First-principles data

We ran hybrid DFT (HSE06) on vanadium at the titanium position in a sheet of titanium dichloride (TiCl2) (on 1 of 12 sublattice sites) (remark: doubtful) and found that its electron affinity χ is 4.1 eV.

We ran DFT-PBEsol on the (10-11) surface of IrRh2In4 (space group R-3m) (11.5 Å film) and found that its workfunction is 4.2 eV.

When ZrHf4CN4 (space group I4mm) is calculated with optB88-vdW (remark: doubtful), the density of states within about 0.4 eV of the Fermi energy is 0.261 states/eV per atom.

We ran hybrid DFT (HSE06) on phosphorus at the oxygen position (site 4 of 4) in NaI3O8 (space group P-4) (P doping level: 3.12%) and found that its computed largest energy gap near the Fermi level is 1.690 eV, its computed occupied-unoccupied gap is 1.690 eV, its net spin magnetic moment per cell is 1 μB and its maximum spin magnetic moment on a single atom is 0.526 μB.

We ran vdW-DF2 on RhIrTa (space group P63/mmc) and found that its computed band gap E_g is 0.0 eV.

When tricalcium aluminate (Ca3Al2O6) (space group I4/mmm) is calculated with rigid-ion Morse (force field), the elastic stiffness c44 is 64.21 GPa and the VRH Poisson's ratio is 0.362.

When Sn2SeTe (space group Pmc21) is calculated with DFT-PBEsol, the heat of formation is -0.3 eV per atom.

We ran DFT (LDA) on neutral interstitial hydrogen in elpasolite BiNaCs2F6 (space group Fm-3m) (supercell of 30 atoms) and found that its computed largest energy gap near the Fermi level is 3.465 eV and its computed occupied-unoccupied gap is 0.335 eV.